First-principles data

compound & space group & case & theory & remark & result \\
\hline
SrPbF6 & Fm-3m & - & r2SCAN meta-GGA & doubtful & hole eff. mass (directional harmonic avg.) 5.880 m_0 \\
Na3SeF & Pm-3m & - & GAM & - & atomic volume 19.5 Å³/atom \\
YZn2Al3 & P6/mmm & - & DFT (PBEsol) & - & compression modulus 84 GPa \\
TiMo2Ir & F-43m & - & r2SCAN meta-GGA & - & mass density 11.82 g/cm^3; mean NN distance 2.701 Å; lattice parameter a 6.237 Å; average distance from the Ir site to its 8 nearest neighbors 2.701 Å \\
Heusler MnPd2In & - & (001) plane strained biaxially by -1.5% & MACE-MPA-0 (machine-learned potential) & without LO-TO splitting & highest phonon wavenumber at q = 0 (without LO–TO splitting) 164 cm-1 \\
ordered In0.2Ga0.6Al0.2Sb & R3m & - & r2SCAN+rVV10+SOC & - & E_f -0.19 eV atom⁻¹ \\
SrBiBS4 & C2/m & -1.2% biaxial strain in the (100) plane & DFT (PBEsol) & - & atomic volume 21.9 Å³/atom \\
BaNi2Al2 & C2/m & - & PBEsol+DMFT & - & maximum PM-phase persistent d-shell moment 0.048 μB; largest unscreened (instantaneous) d-shell local moment 0.928 μB; quasiparticle mass enhancement factor m*/mb 1.135 \\